First-principles data

Crystal, Space group, System, Functional, Remark, γ_surf [J m-2]
ordered Mg0.25Zn0.75Te, P3m1, "(11-20) slab, 8.7 Å thick film", PET-OMAD-S+D3(BJ) (machine-learned potential), -, 0.51
NaLi2AgI4, I-42m, "(100) slab, 6.6 Å thick film", DFT-PBEsol, -, 0.29
VPd5, Cmmm, "(010) slab, 17.1 Å thick film", MEAM (force field), -, 1.77
ZrRuAl, P-62m, "(10-10) slab, 14.7 Å thick film", DFT-HSE06, doubtful: it includes the strain energy of another functional's geometry, 1.86
ordered Rb0.5Li0.5Br, Immm, "(100) slab, 10.7 Å thick film", PBEsol+D3(BJ), doubtful: it includes the strain energy of another functional's geometry, 0.36
Bi3Sb2Te2, C2/m, "(100) surface, 7.2 Å film", DFT-r2SCAN, -, 0.20
β-RbCrCl3, -, "(100) slab, 6.0 Å thick film", PBEsol+SOC, not the ground state; doubtful: it includes the strain energy of another functional's geometry, 0.12
CaPtGa2, Cmcm, "(010) slab, 5.0 Å thick film", DFT-r2SCAN, -, 0.97